Simulation summary

According to RPBE, interstitial H at the (211) twin boundary in θ-CuAl2 (1.36 solutes per nm² of boundary) (remark: not checked against measurements; may include another fault beside the boundary) has a segregation energy from the same sort of site in bulk CuAl2 (negative if bound) at the most stable site of -0.05 eV. At the r²SCAN+rVV10 level, the reaction H2Se(g) → SeH* + H* (dissociative adsorption) at the two atoms of one dimer (bare Si and bare Si) on clean Si(001)-(2×1) (2.36 nm² supercell) shows a zero-point vibrational contribution to the energy of reaction, with the separated reactants as the zero of energy and the product as the final state of 0.08 eV. At the DFT-r2SCAN level, an O atom (bonded to 2 In and 1 Ga; 2.77 Å from the defect) at interstitial H (charge -1; as H on metal; nearest metals Ga at 1.6 Å, Zn at 2.0 Å, Ga at 2.8 Å, In at 3.0 Å and Ga at 3.3 Å) in amorphous-phase InGaZnO4 (remark: not checked against measurements; a learned potential made the glass; usually not the lowest form at this charge; includes a lasting rearrangement of the glass; without the cell's charged background, about 0.2 eV higher per unit of positive charge; with the core hole its sign may differ) shows an O 1s binding energy shift without final-state effects, relative to the O average in the defect-free film of 0.10 eV and an O 1s binding energy shift in the initial-state approximation, relative to the same atom without the defect of 0.27 eV. According to PBE0-D3(BJ)//ωB97X-D3(BJ), the electron-induced loss of a singly charged fluorine cation from gas-phase ReO2F3 leaving neutral ReO2F2 and 2 free electrons (remark: not checked against measurements) has a thermochemical threshold E_th(0 K) of 21.48 eV. According to r²SCAN+SOC, LuAlB4 (Cmmm, No. 65) (r2SCAN-relaxed structure, c < a < b) has a ballistic-limit conductance per cross-sectional area, current crossing the (001) plane of 0.492 ×10¹⁵ S/m², a ballistic-limit conductance per cross-sectional area, current crossing the (100) plane of 0.266 ×10¹⁵ S/m², a ballistic-limit conductance per cross-sectional area, current crossing the (010) plane of 0.221 ×10¹⁵ S/m², a ballistic-limit conductance per cross-sectional area, current crossing the (110) plane of 0.265 ×10¹⁵ S/m², a ballistic-limit conductance per cross-sectional area, current crossing the (101) plane of 0.459 ×10¹⁵ S/m² and a ballistic-limit conductance per cross-sectional area, current crossing the (011) plane of 0.468 ×10¹⁵ S/m². According to r²SCAN+rVV10, a free-standing (-101) slab of monoclinic (P21/c) HfO2 with 8 cation layers (under -1.5% biaxial strain, clean surfaces) (remark: this method missed its lab check) has a surface relaxation of the metal-layer spacing d_1,2 compared with the bulk crystal (first layer outermost, mean of both surfaces) of -5.7 %, a surface relaxation of the metal-layer spacing d_2,3 compared with the bulk crystal (first layer outermost, mean of both surfaces) of 1.3 %, a surface relaxation of the metal-layer spacing d_3,4 compared with the bulk crystal (first layer outermost, mean of both surfaces) of 1.4 % and a surface relaxation of the metal-layer spacing d_4,5 compared with the bulk crystal (first layer outermost, mean of both surfaces) of -0.4 %. At the HISS level, the Cl-terminated Ge dangling bond (Ge2O≡Ge-Cl) near the SiO2/Ge(001) interface (at a depth of 0.6 Å in the Ge from interface 1) (remark: one site in one model; the site was built around H, so may be tight; a lower structure may be missing; not checked against measurements) shows a ΔE_rxn for passivation (ref. molecular Cl2, E_F at Ge midgap, neg. = exothermic) of -1.41 eV and a passivation reaction energy ΔE_r (products minus reactants, HCl source, 1/2 H2 by-product, E_F at mid-gap of Ge) of -0.39 eV. According to r²SCAN+rVV10, the etch step (*O)3SiCl + HCl(g) → (*O)2SiCl2 + *OH (HCl breaking the Si-O back bond) on amorphous SiO2 with a surface OH density of 4.1 nm⁻² (reacting Si initially has nearest neighbors O at 1.61, 1.62 and 1.64 Å and Cl at 2.04 Å and loses its bond to the one at 1.64 Å, 1.45 nm² cell) (remark: one patch of a glass that a learned potential made; one site of one small amorphous model; the reference surface relaxed to a lower form; the surface is metastable, as it has a lower form) has a change in outward dipole moment per cell from the initial surface to the adsorbed products of 0.00 e Å.